Simulation summary

| Compound | Case | Method | Remark | Result |
|---|---|---|---|---|
| polar Pca2₁ HfO2 containing Ca on 3.12% of cation sites together with compensating O-site vacancies on 1.56% of O sites | (001) film at -1% biaxial strain, one quasi-random Hf31CaO63 cell, single domain, axis 1 the long one and 3 along the polarization as counted from fluorite | r2SCAN | not checked against measurements | piezoelectric constant e33 -0.87 C/m²; piezoelectric constant e31 -1.15 C/m²; piezoelectric constant e32 -1.39 C/m²; piezoelectric constant e15 -0.14 C/m²; piezoelectric constant e24 0.64 C/m² |
| polar Pca2₁ HfO2 containing Pr on 6.25% of cation sites together with compensating O-site vacancies on 1.56% of O sites | stress-free, one quasi-random Hf30Pr2O63 cell, single domain, axis 1 the long one and 3 along the polarization as counted from fluorite | PBEsol | not checked against measurements | piezoelectric constant e33 -1.43 C/m²; piezoelectric constant e31 -1.51 C/m²; piezoelectric constant e32 -1.46 C/m²; piezoelectric constant e15 -0.26 C/m²; piezoelectric constant e24 0.63 C/m² |
| wz-AlN with a cation-site Sc concentration of 27.1% | (0001) film at +1% biaxial strain, one quasi-random Al35Sc13N48 cell, single domain | r2SCAN+rVV10 | not checked against measurements | piezoelectric constant e33 2.58 C/m²; piezoelectric constant e31 -0.70 C/m²; piezoelectric constant e15 -0.20 C/m²; piezoelectric constant e31,f of a clamped film -2.24 C/m² |
| Li-V co-doped wurtzite AlN with 4.17% Li and 4.17% V on the cation sites | stress-free, one quasi-random Al44Li2V2N48 cell, single domain | r2SCAN | not checked against measurements | piezoelectric constant e33 1.56 C/m²; piezoelectric constant e31 -0.55 C/m²; piezoelectric constant e15 -0.25 C/m²; piezoelectric constant e31,f of a clamped film -1.03 C/m² |
| wurtzite AlN alloyed with La at 16.7% of cation sites, with La filling contiguous (0001) planes in turn | stress-free, Al40La8N48 cell, single domain | HSE06 | not checked against measurements | piezoelectric constant e33 1.22 C/m²; piezoelectric constant e31 -0.47 C/m²; piezoelectric constant e15 -0.70 C/m²; piezoelectric constant e31,f of a clamped film -0.92 C/m² |
| Mg-Mo co-doped wurtzite GaN with 12.5% Mg and 4.17% Mo on the cation sites | stress-free, one quasi-random Ga40Mg6Mo2N48 cell, single domain | r2SCAN+rVV10 | not checked against measurements | piezoelectric constant e33 0.99 C/m²; piezoelectric constant e31 -0.42 C/m²; piezoelectric constant e15 -0.26 C/m²; piezoelectric constant e31,f of a clamped film -0.72 C/m² |
| wz-Al0.83Sc0.17N with a cation-site La concentration of 8.33% | stress-free, one quasi-random Al36Sc8La4N48 cell, single domain | r2SCAN+rVV10 | not checked against measurements | piezoelectric constant e33 2.05 C/m²; piezoelectric constant e31 -0.64 C/m²; piezoelectric constant e15 -0.43 C/m²; piezoelectric constant e31,f of a clamped film -1.57 C/m² |
| polar orthorhombic ZrO2 with Ce substituting for 6.25% of the cations | (001) film at +2% biaxial strain, one quasi-random Zr30Ce2O64 cell, single domain, axis 1 the long one and 3 along the polarization as counted from fluorite | PBEsol | not checked against measurements | piezoelectric constant e33 -2.26 C/m²; piezoelectric constant e31 -2.81 C/m²; piezoelectric constant e32 -2.13 C/m²; piezoelectric constant e15 -0.51 C/m²; piezoelectric constant e24 0.61 C/m² |
| Mg-Hf co-doped wurtzite GaN with 16.7% Mg and 16.7% Hf on the cation sites | stress-free, one quasi-random Ga32Mg8Hf8N48 cell, single domain | PBEsol | not checked against measurements | piezoelectric constant e33 1.60 C/m²; piezoelectric constant e31 -0.50 C/m²; piezoelectric constant e15 -0.27 C/m²; piezoelectric constant e31,f of a clamped film -1.23 C/m² |
| wz-GaN with a cation-site In concentration of 33.3% | (0001) film at +1% biaxial strain, one quasi-random Ga32In16N48 cell, single domain | r2SCAN | not checked against measurements | piezoelectric constant e33 1.05 C/m²; piezoelectric constant e31 -0.38 C/m²; piezoelectric constant e15 -0.28 C/m²; piezoelectric constant e31,f of a clamped film -0.70 C/m² |
| wurtzite ZnO with uncompensated vacancies on 2.08% of the O sites | stress-free, Zn48O47 cell, single domain | PBEsol | not checked against measurements | piezoelectric constant e33 1.18 C/m²; piezoelectric constant e31 -0.61 C/m²; piezoelectric constant e15 -0.46 C/m²; piezoelectric constant e31,f of a clamped film -1.19 C/m² |
| polar orthorhombic (Pca21) HfO2 with Te on 3.12% of the cation sites | stress-free, one quasi-random Hf31TeO64 cell, single domain, axis 1 the long one and 3 along the polarization as counted from fluorite | r2SCAN+rVV10 | not checked against measurements | piezoelectric constant e33 -1.23 C/m²; piezoelectric constant e31 -1.58 C/m²; piezoelectric constant e32 -1.35 C/m²; piezoelectric constant e15 -0.24 C/m²; piezoelectric constant e24 0.63 C/m² |
| Nb-doped polar orthorhombic (Pca2_1) ZrO2 with Nb on 12.5% of the cation sites and compensating vacancies on 3.12% of the cation sites | stress-free, one quasi-random Zr27Nb4O64 cell, single domain, axis 1 the long one and 3 along the polarization as counted from fluorite | LDA | not checked against measurements | piezoelectric constant e33 -1.67 C/m²; piezoelectric constant e31 -1.50 C/m²; piezoelectric constant e32 -1.69 C/m²; piezoelectric constant e15 -0.22 C/m²; piezoelectric constant e24 0.65 C/m² |
| Zn-Zr co-doped wurtzite GaN with 25% Zn and 25% Zr on the cation sites | stress-free, one quasi-random Ga24Zn12Zr12N48 cell, single domain | r2SCAN | not checked against measurements | piezoelectric constant e33 2.63 C/m²; piezoelectric constant e31 -0.53 C/m²; piezoelectric constant e15 -0.25 C/m²; piezoelectric constant e31,f of a clamped film -2.03 C/m² |
| polar orthorhombic (Pca21) ZrO2 with Al on 18.8% of the cation sites and compensating vacancies on 4.69% of the O sites | stress-free, one quasi-random Zr26Al6O61 cell, single domain, axis 1 the long one and 3 along the polarization as counted from fluorite | r2SCAN+rVV10 | not checked against measurements; the polar phase is strongly distorted; functionals disagree widely | piezoelectric constant e33 -0.57 C/m² |
| polar orthorhombic (Pca21) ZrO2 with Ge on 6.25% of the cation sites | (111) film at -1% biaxial strain, one quasi-random Zr30Ge2O64 cell, single domain, axis 1 the long one and 3 along the polarization as counted from fluorite | PBEsol | not checked against measurements | piezoelectric constant e33 -2.14 C/m²; piezoelectric constant e31 -2.18 C/m²; piezoelectric constant e32 -2.34 C/m²; piezoelectric constant e15 -0.37 C/m²; piezoelectric constant e24 1.00 C/m² |
| polar orthorhombic (Pca21) Hf0.5Zr0.5O2 with Dy on 6.25% of the cation sites and compensating vacancies on 1.56% of the O sites | stress-free, one quasi-random Hf15Zr15Dy2O63 cell, single domain, axis 1 the long one and 3 along the polarization as counted from fluorite | PBEsol | not checked against measurements | piezoelectric constant e33 -1.35 C/m²; piezoelectric constant e31 -1.25 C/m²; piezoelectric constant e32 -1.50 C/m²; piezoelectric constant e15 -0.19 C/m²; piezoelectric constant e24 0.69 C/m² |
| wurtzite GaN with Sc on 20.8% of the cation sites | stress-free, one quasi-random Ga38Sc10N48 cell, single domain | HSE06 | not checked against measurements | piezoelectric constant e33 1.27 C/m²; piezoelectric constant e31 -0.47 C/m²; piezoelectric constant e15 -0.27 C/m²; piezoelectric constant e31,f of a clamped film -0.97 C/m² |
| wz-GaN with a cation-site B concentration of 16.7% | (0001) film at -3% biaxial strain, one quasi-random Ga40B8N48 cell, single domain | PBEsol | not checked against measurements | piezoelectric constant e33 -0.22 C/m²; piezoelectric constant e31 -0.73 C/m²; piezoelectric constant e15 -0.43 C/m²; piezoelectric constant e31,f of a clamped film -0.67 C/m² |
| wurtzite Al0.67Sc0.33N with Ga on 8.33% of the cation sites | (0001) film at -3% biaxial strain, one quasi-random Al28Sc16Ga4N48 cell, single domain | PBEsol | not checked against measurements | piezoelectric constant e33 1.46 C/m²; piezoelectric constant e31 -0.77 C/m²; piezoelectric constant e15 -0.48 C/m²; piezoelectric constant e31,f of a clamped film -1.50 C/m² |
| polar orthorhombic (Pca21) ZrO2 with Y on 6.25% of the cation sites and Nb on 6.25% of the cation sites | (001) film at +2% biaxial strain, one quasi-random Zr28Y2Nb2O64 cell, single domain, axis 1 the long one and 3 along the polarization as counted from fluorite | LDA | not checked against measurements | piezoelectric constant e33 -2.42 C/m²; piezoelectric constant e31 -2.43 C/m²; piezoelectric constant e32 -2.01 C/m²; piezoelectric constant e15 -0.46 C/m²; piezoelectric constant e24 0.66 C/m² |
| Ca-Hf co-doped wurtzite AlN with 4.17% Ca and 4.17% Hf on the cation sites | stress-free, one quasi-random Al44Ca2Hf2N48 cell, single domain | r2SCAN+rVV10 | not checked against measurements | piezoelectric constant e33 1.72 C/m²; piezoelectric constant e31 -0.63 C/m²; piezoelectric constant e15 -0.33 C/m²; piezoelectric constant e31,f of a clamped film -1.24 C/m² |
| polar o-HfO2 co-doped with cation-site Nb (6.25%) and anion-site N (3.12%) | stress-free, one quasi-random Hf30Nb2O62N2 cell, single domain, axis 1 the long one and 3 along the polarization as counted from fluorite | r2SCAN+rVV10 | not checked against measurements | piezoelectric constant e33 -1.39 C/m²; piezoelectric constant e31 -1.92 C/m²; piezoelectric constant e32 -1.66 C/m²; piezoelectric constant e15 -0.32 C/m²; piezoelectric constant e24 0.72 C/m² |
| polar Pca2₁ ZrO2 containing Mg on 3.12% of cation sites together with compensating O-site vacancies on 1.56% of O sites | (001) film at +2% biaxial strain, one quasi-random Zr31MgO63 cell, single domain, axis 1 the long one and 3 along the polarization as counted from fluorite | r2SCAN+rVV10 | not checked against measurements | piezoelectric constant e33 -2.07 C/m²; piezoelectric constant e31 -2.81 C/m²; piezoelectric constant e32 -2.12 C/m²; piezoelectric constant e15 -0.51 C/m²; piezoelectric constant e24 0.55 C/m² |